Task: estimate the PET-OMAD-S+D3(BJ) (machine-learned potential) result for Al6SbP2As3(10-10) in P31m, trigonal (18.1 Å thick layer).
Answer: γ_surf 1.08 J m-2

Task: estimate the PBEsol result for ordered Ta0.4Nb0.6N in P-6m2, hexagonal.
Answer: electronic DOS in a window of about ±0.4 eV centered on the Fermi energy 0.101 states/eV per atom

Q: What does MACE-MPA-0 (machine-learned potential) give for ordered Ba0.5Sr0.5HfO3 in I-42m, tetragonal?
A: The atomic volume is 14.4 Å^3/atom.

Task: estimate the r2SCAN result for KCuNb2O6 (potassium copper niobium oxide) in R32, rhombohedral.
Answer: electron effective mass 0.50 m₀

Task: estimate the HSE03 result for a (11-20)-oriented surface of MgSnN2 (magnesium tin nitride) in P3m1, trigonal (3.5 Å thick layer).
Answer: valence band maximum below the vacuum level 6.18 eV

Task: estimate the MACE-MPA-0 (machine-learned potential) result for a neutral Pb interstitial in Ba5Al5Pb in P-6m2 (33-atom cell, from the pure elements).
Answer: ΔEf 0.57 eV

Task: estimate the MACE-MPA-0 (machine-learned potential) result for a substitutional nickel impurity at the iridium site in A15 Ti3Ir in Pm-3n, cubic (site fraction 1/8).
Answer: substitution energy 1.50 eV

Task: estimate the PBE result for Nb3Ni8 intermetallic in C2/m, monoclinic.
Answer: theoretical band gap 0.00 eV